First-principles data

ZrCp(NMe2)3 adsorbed on amorphous Si3N4 with 4.3 NH2 and 4.3 NH per nm² (non-dissociative adsorption, θ = 0.86 nm⁻²) was studied in r2SCAN+rVV10 (remark: partly dissociated, with a bond stretched by over 18%; one small patch, and a learned potential made the glass; the surface is metastable, as it has a lower form; a bond of the surface opens), where its deformation energy of the surface equals 2.67 eV, its deformation energy of the adsorbate equals 1.97 eV, its interaction energy of the deformed adsorbate and surface equals -6.24 eV and its nonlocal dispersion term of the adsorption energy equals -0.87 eV.
Within r2SCAN+rVV10, AlCl3 adsorbate on an AlN(10-10) slab whose top Al each carry one F and whose top N each carry one H (non-dissociative adsorption, θ = 1.08 nm⁻²) is found to have a deformation energy of the surface of 0.19 eV, a deformation energy of the adsorbate of 0.34 eV, an interaction energy of the deformed adsorbate and surface of -1.93 eV, a nonlocal dispersion term of the adsorption energy of -0.35 eV, a zero-point energy change on adsorption of 0.03 eV and a highest harmonic wavenumber of the adsorbate of 606 cm-1.
Within r2SCAN+rVV10, OH on pristine cubic (bixbyite) In2O3(111) (non-dissociative adsorption, θ = 0.56 nm⁻²) is found to have a deformation energy of the surface of 1.66 eV, a deformation energy of the adsorbate of 0.01 eV, an interaction energy of the deformed adsorbate and surface of -3.51 eV, a nonlocal dispersion term of the adsorption energy of -0.12 eV, a zero-point energy change on adsorption of 0.13 eV and a highest harmonic wavenumber of the adsorbate of 3832 cm-1.
Within r2SCAN+rVV10, EtSH adsorbed on bare TiN(100) (coverage 0.86 per nm², intact) is found to have a deformation energy of the surface of 0.06 eV, a deformation energy of the adsorbate of 0.03 eV, an interaction energy of the deformed adsorbate and surface of -0.94 eV and a nonlocal dispersion term of the adsorption energy of -0.33 eV.
F2/α-cristobalite SiO2(101) with 4.9 Si–CH3 nm⁻² (non-dissociative adsorption, θ = 0.61 nm⁻²) was studied in r2SCAN+rVV10 (remark: at best metastable, as a reacted form is lower in r2SCAN+rVV10), where its deformation energy of the surface equals 0.01 eV, its deformation energy of the adsorbate equals 0.02 eV, its interaction energy of the deformed adsorbate and surface equals -0.24 eV, its nonlocal dispersion term of the adsorption energy equals -0.09 eV, its zero-point energy change on adsorption equals 0.02 eV and its highest harmonic wavenumber of the adsorbate equals 872 cm-1.
Within r2SCAN+rVV10, BCl3 precursor or reactant on an unpassivated β-Mo2N(001) surface (non-dissociative adsorption, θ = 0.69 nm⁻²) (remark: the surface is metastable, as it has a lower form; at best metastable, as a reacted form is lower in r2SCAN+rVV10) is found to have a deformation energy of the surface of 0.32 eV, a deformation energy of the adsorbate of 1.76 eV, an interaction energy of the deformed adsorbate and surface of -4.67 eV, a nonlocal dispersion term of the adsorption energy of -0.52 eV, a zero-point energy change on adsorption of 0.00 eV and a highest harmonic wavenumber of the adsorbate of 673 cm-1.
GaMe3 adsorbed on bare monoclinic HfO2(-111) (non-dissociative adsorption, θ = 0.76 nm⁻²) was studied in r2SCAN+rVV10, where its deformation energy of the surface equals 0.37 eV, its deformation energy of the adsorbate equals 0.66 eV, its interaction energy of the deformed adsorbate and surface equals -2.63 eV and its nonlocal dispersion term of the adsorption energy equals -0.43 eV.
Within r2SCAN+rVV10, Zr(NMe2)4 adsorbed on Ge(100)-(2×1), with one H on each dimer atom (non-dissociative adsorption, θ = 0.78 nm⁻²) is found to have a deformation energy of the surface of 0.01 eV, a deformation energy of the adsorbate of 0.03 eV, an interaction energy of the deformed adsorbate and surface of -0.73 eV and a nonlocal dispersion term of the adsorption energy of -0.55 eV.
Within r2SCAN+rVV10, SiCl4 adsorbed on bare wurtzite ZnO(10-10) (coverage 0.75 per nm², intact) (remark: at best metastable, as a reacted form is lower in r2SCAN+rVV10) is found to have a deformation energy of the surface of 0.03 eV, a deformation energy of the adsorbate of 0.02 eV, an interaction energy of the deformed adsorbate and surface of -0.77 eV, a nonlocal dispersion term of the adsorption energy of -0.37 eV, a zero-point energy change on adsorption of 0.02 eV and a highest harmonic wavenumber of the adsorbate of 639 cm-1.
Within r2SCAN+rVV10, atomic H adsorbed on hydroxylated α-Al2O3(0001), with 15.3 bridging OH per nm² (coverage of 0.73 nm⁻²) is found to have a deformation energy of the surface of 0.01 eV, an interaction energy of the deformed adsorbate and surface of -0.17 eV, a nonlocal dispersion term of the adsorption energy of -0.04 eV, a zero-point energy change on adsorption of 0.06 eV and a highest harmonic wavenumber of the adsorbate of 428 cm-1.
trifluoroacetylacetone (enol) adsorbed on bare W(110) (non-dissociative adsorption, θ = 0.88 nm⁻²) was studied in r2SCAN+rVV10, where its deformation energy of the surface equals 0.39 eV, its deformation energy of the adsorbate equals 3.19 eV, its interaction energy of the deformed adsorbate and surface equals -6.92 eV and its nonlocal dispersion term of the adsorption energy equals -0.81 eV.
Within r2SCAN+rVV10, Si(OEt)4 adsorbed on hydroxylated monoclinic ZrO2(-111), with 4.5 bridging OH per nm² (non-dissociative adsorption, θ = 0.75 nm⁻²) (remark: a bond of the surface opens) is found to have a deformation energy of the surface of 0.71 eV, a deformation energy of the adsorbate of 2.83 eV, an interaction energy of the deformed adsorbate and surface of -6.08 eV and a nonlocal dispersion term of the adsorption energy of -0.98 eV.
Within r2SCAN+rVV10, B(NMe2)3 adsorbed on bare Cu(111) (non-dissociative adsorption, θ = 1.14 nm⁻²) is found to have a deformation energy of the surface of 0.01 eV, a deformation energy of the adsorbate of 0.05 eV, an interaction energy of the deformed adsorbate and surface of -1.02 eV and a nonlocal dispersion term of the adsorption energy of -0.69 eV.
Within r2SCAN+rVV10, SiCl4 adsorbed on Si(111), with one F on each top Si atom (coverage 0.87 per nm², intact) (remark: an idealized termination) is found to have a deformation energy of the surface of 0.00 eV, a deformation energy of the adsorbate of 0.00 eV, an interaction energy of the deformed adsorbate and surface of -0.28 eV, a nonlocal dispersion term of the adsorption energy of -0.21 eV, a zero-point energy change on adsorption of 0.01 eV and a highest harmonic wavenumber of the adsorbate of 614 cm-1.
Within r2SCAN+rVV10, NH3 adsorbed on GaAs(100)-(2×2), ending in As-S pairs (non-dissociative adsorption, θ = 0.78 nm⁻²) is found to have a deformation energy of the surface of 0.24 eV, a deformation energy of the adsorbate of 0.00 eV, an interaction energy of the deformed adsorbate and surface of -0.77 eV, a nonlocal dispersion term of the adsorption energy of -0.14 eV, a zero-point energy change on adsorption of 0.09 eV and a highest harmonic wavenumber of the adsorbate of 3570 cm-1.
NO adsorbed on bare Si0.5Ge0.5(100), with buckled dimers (p(2×2)) (coverage 0.82 per nm², intact) was studied in r2SCAN+rVV10 (remark: one random arrangement of the alloy; at best metastable, as a reacted form is lower in r2SCAN+rVV10; a bond of the surface opens), where its deformation energy of the surface equals 2.72 eV, its deformation energy of the adsorbate equals 2.42 eV, its interaction energy of the deformed adsorbate and surface equals -6.69 eV, its nonlocal dispersion term of the adsorption energy equals -0.18 eV, its zero-point energy change on adsorption equals 0.07 eV and its highest harmonic wavenumber of the adsorbate equals 933 cm-1.